compound & symmetry & method & IP [eV] \\
\hline
rhombohedral ScTlO3 (0001) & R-3 & r²SCAN & 6.31 \\